Calculations on Hf4N in No. 221 with M06-SX yield an average volume per atom of 18 A^3/atom.
Calculations on YGaSe2 in Pm with DFT-PBEsol yield a mh* (harmonic average over directions) of 0.106 m_0.
With DFT-PBEsol, we obtain for Si6GeCSn4 in No. 5 an average volume per atom of 22 A^3/atom.
Calculations on Ga3AlBi3As in No. 6 with MACE-MPA-0 (machine-learned potential) yield an average volume per atom of 31 A^3/atom.
With DFT-PBEsol, we obtain for Mg5Ni in No. 123 a calculated energy band gap of 0.0 eV.
With HISS, we obtain for Mo2Si3C5 in No. 160 (-1.5% strain along the [0001] axis, no transverse cell relaxation) a density of states within about 0.2 eV of the Fermi energy of 0.210 states/eV per atom, a strain-induced change in total energy of 4.016 meV per atom and a uniaxial stress σ (positive in tension) of -7.831 GPa.
Calculations on Ga5N2PAs2 in Cm with hybrid DFT (HSE06) yield a calculated smallest direct gap of 0.848 eV.
Calculations on Mg3Zn5S5Se3 in No. 156 with PET-OMat-S+D3(BJ) (machine-learned potential) yield an average volume per atom of 22 A^3/atom.
Calculations on Ga2AlP2As in No. 8 ([100] axis strained uniaxially by +1.6%) with GFN1-xTB (tight binding) yield a strain-induced change in total energy of 1.685 meV per atom and a uniaxial stress σ (positive in tension) of 1.510 GPa.
With PET-OMat-S (machine-learned potential), we obtain for CaAu3SnGe in No. 187 an average volume per atom of 23 A^3/atom.
Calculations on Co6Zn3Sn2Pb in No. 71 with MACE-MPA-0 (machine-learned potential) yield a bulk modulus K of 142 GPa.
With PET-MAD-S 1.6+D3(BJ) (machine-learned potential), we obtain for InAl3N4 in No. 156 (biaxial ε∥ = +1.6%, (0001) plane) a strain-induced change in total energy of 6.926 meV per atom and a mean in-plane stress (negative in compression) of 5.855 GPa.